- antipolar orthorhombic (Pbca) Hf0.5Zr0.5O2 with uncompensated vacancies on 1.56% of the O sites, stress-free, one quasi-random Hf16Zr16O63 cell: DFT-r2SCAN (remark: not checked against measurements) energy relative to the polar o-phase (Pca2_1) -14.6 meV per formula unit
- pristine CoSi2(111) terminated by a complete Si–Co–Si triple layer, surface Co atom (bonded to 7 Si, and to Mg of the adsorbate; 0.6 Å below the adsorbate-free surface's top heavy atom) beside intact adsorbed MgCp2, coverage 0.91 per nm²: PBEsol ΔSCF on r2SCAN+rVV10 geometries (remark: its lab check passed, but had no case like this; partly dissociated, with a bond stretched by over 18%) ΔEB(Co 2p3/2) relative to the substrate line -0.03 eV
- adsorbed AlCl on the (111) surface of molybdenum, 1.2 nm² cell: RPBE//rev-vdW-DF2 (remark: not checked against measurements; at best metastable in rev-vdW-DF2) integral adsorption energy per adsorbate at 0.8 nm⁻² (negative if bound) -3.05 eV
- gas-phase dissociative attachment (e + B(CO) → CO + B⁻): B2GP-PLYP-D3(BJ)//ωB97X-D3(BJ) (remark: not checked against measurements) thermodynamic energy threshold E_thr at 0 K 0.78 eV
- gas-phase reaction InBr3 + HF → InFBr2 + HBr: transition-state theory on CCSD(T)//ωB97M-V (remark: not checked against measurements; the saddle lies below the separated products; a lower saddle may have been missed; the barrier from the reactants' complex may be much higher) log10 k_eff (s⁻¹) per molecule at 100 Pa co-reactant pressure and 200 °C -0.9, log10 k_eff (s⁻¹) per molecule at 100 Pa co-reactant pressure and 300 °C 0.1, log10 k_eff (s⁻¹) per molecule at 100 Pa co-reactant pressure and 400 °C 0.6
- alpha-quartz silica, v_Si-v_O pair, charge -2, atom: Si with 4 O at 1.54 to 1.68 Å, 3.0 Å from the defect: r2SCAN ΔSCF (remark: such values missed their lab check; the frozen core may make Si's shifts 10 to 20% too large) Si 2p core-level shift relative to the perfect crystal -3.12 eV, initial-state Si 2p binding-energy shift with respect to the pristine crystal -3.04 eV, ΔEB(Si 2p) due to final-state effects (vs. the pristine host) -0.08 eV
- β-silicon nitride, O_N-C_Si pair, charge 0, spin 1/2, on the N site with 3 Si at a mean 1.73 Å, about Cs symmetry, nucleus: C with 3 N at 1.44 to 1.46 Å, part of the defect and with the most spin: DFT-HSE06 ¹³C hyperfine tensor eigenvalue with the smallest absolute value 128 MHz, ¹³C hyperfine tensor eigenvalue with the second-largest absolute value 130 MHz, principal ¹³C hyperfine coupling constant of largest magnitude 352 MHz, core polarisation term of the ¹³C isotropic HFCC -87.8 MHz
- baddeleyite-type hafnia, v_O-La_Hf pair, on the O site with 3 Hf neighbours at a mean 2.08 Å, net spin 0 μB at charge -1 and 1 μB at charge -2: DFT-HSE06 (remark: the host also self-traps holes; such energies were too low in their lab check) vertical emission energy for radiative hole capture at charge state -2 4.70 eV
- low-density amorphous InGaZnO4 (5.53 g/cm³), In atom (with a share of the trapped electrons; neighbours O at 2.17, 2.18, 2.18 and 2.24 Å; nearest metal Ga at 2.62 Å; 3.84 Å from the defect) at interstitial H (charge -1; as a hydroxyl; nearest metals Ga at 2.6 Å, Ga at 2.7 Å, Zn at 2.8 Å, In at 2.9 Å and In at 3.0 Å): DFT-r2SCAN (remark: not checked against measurements; a learned potential made the glass; metals trap two of the electrons, and in HSE06 such forms are almost never as stable as charge +1; includes a lasting rearrangement of the glass; without the cell's charged background, about 0.2 eV higher per unit of positive charge; with the core hole its sign may differ) initial-state In 1s core-level shift (CLS) from the mean In binding energy in the defect-free film -0.02 eV, defect-induced initial-state shift in the In 1s binding energy of the same atom 0.50 eV
- interstitial molecular N2 in amorphous In-Ga-Zn-O with In:Ga:Zn of 2:1:3, charge 0, as an N2 molecule, with N bonded to Zn at 2.24 Å, Zn at 2.46 Å, and N bonded to no metal: DFT-r2SCAN (remark: a learned potential made the glass) N–N bond length 1.101 Å, harmonic wavenumber of the highest localised defect vibration (host immobilised) 2297 cm⁻¹, average net Bader charge on that N -0.07 e
- gaseous HfO(OH)2, name: dihydroxooxohafnium: ωB97M-V without VV10//ωB97X-D3(BJ) μ 3.36 D
- amorphous indium gallium zinc oxide with an atomic ratio of In:Ga:Zn = 4:2:3, In atom (bonded to 6 O at 2.12 to 2.31 Å), defect-free, quenched sample 3: r2SCAN with semicore states (remark: such values missed their lab check, which had only other elements; a learned potential made the glass) ¹¹⁵In nuclear quadrupole coupling constant (C_Q) 124 MHz
- amorphous indium gallium zinc oxide with an atomic ratio of In:Ga:Zn = 2:1:1, O atom (bonded to 2 In and 1 Ga; 2.83 Å from the defect) at an O vacancy holding one H (charge -1; as H on metal; the missing O was bonded to 1 In and 2 Ga; nearest metals Ga at 1.9 Å, In at 2.0 Å, Ga at 2.7 Å, Zn at 3.1 Å and Zn at 3.3 Å): HSE06 on r2SCAN geometries (remark: such values missed their lab check; a learned potential made the glass; it may ionize in a larger cell; metals trap two of the electrons, and in HSE06 such forms are almost never as stable as charge +1) ¹⁷O C_Q 6.08 MHz
- CuAu-I ordered InGaAs2 in P-4m2, C_As-C_As pair, In and Ga in alternate (001) planes (the real alloy is mostly random), charge +2: DFT-r2SCAN (remark: such values missed their lab check, which had only other elements; one k-point can split like atoms by about 0.3 eV) In 3d binding energy shift relative to defect-free bulk in the initial-state approximation (single atom 1.5 Å from the defect centre) 1.22 eV, In 3d binding energy shift relative to defect-free bulk in the initial-state approximation (single atom 2.9 Å from the defect centre) 1.06 eV, Ga 2p binding energy shift relative to defect-free bulk in the initial-state approximation (single atom 2.9 Å from the defect centre) 0.30 eV, In 3d binding energy shift relative to defect-free bulk in the initial-state approximation (single atom 3.4 Å from the defect centre) 0.76 eV, Ga 2p binding energy shift relative to defect-free bulk in the initial-state approximation (single atom 3.9 Å from the defect centre) 0.12 eV, Ga 2p binding energy shift relative to defect-free bulk in the initial-state approximation (single atom 4.2 Å from the defect centre) 0.86 eV
- an extra Mn atom in amorphous SiO2, charge +1, mean over cells' lowest sites: DFT-r2SCAN (remark: a learned potential made the glass) q_Bader(Mn) 0.94 e, spin moment of the whole cell (N↑ − N↓) 6 Bohr magnetons
- polar orthorhombic (Pca21) Hf0.5Zr0.5O2 with La on 6.25% of the cation sites and compensating vacancies on 1.56% of the O sites, (001) film at -3% biaxial strain, one quasi-random Hf15Zr15La2O63 cell, single domain, axis 1 the long one and 3 along the polarization as counted from fluorite: DFT (LDA) (remark: not checked against measurements) elastic constant C44 88 GPa, elastic constant C55 94 GPa, elastic constant C66 136 GPa